Calculated properties

Task: estimate the vdW-DF-cx result for Co2Ni3 (I4/mmm) (lattice parameters set to Rh2Ni3 values).
Answer: density of states within about 0.2 eV of the Fermi level 1.375 states/eV per atom, spin polarisation near the Fermi level -77.46 % and largest spin moment on one atom 1.744 μB